Q: What does r2SCAN give for orthorhombic PdPt (Pmmn)?
A: The DOS at the Fermi level is 1.34 per eV per atom.

Task: estimate the r²SCAN+rVV10 result for Zr4AsTe5 (C2/m).
Answer: DOS at the Fermi level 0.37 per eV per atom